DFT results

hexagonal In3Ir2Ti3 (space group P-62m)
functional: r2SCAN
B_0: 150 GPa

rhombohedral Ag3Cs3As2 (space group R-3m)
functional: PBEsol, with HSE06's band energies
product of the hole mobility and the 3/2 power of the relative DOS effective mass: 44 cm² V⁻¹ s⁻¹
μ_h ⊥ c (tetragonal, trigonal or hexagonal): 5 cm² V⁻¹ s⁻¹

rhombohedral Pt4Ir (space group R-3m)
functional: Meep, on r2SCAN
wire grid polarizer contrast ratio at 365 nm: 27.1 dB
wire grid polarizer transmission (365 nm): 72 %

K2CeCu2S4 (space group C2/m)
functional: r2SCAN
B_0: 42 GPa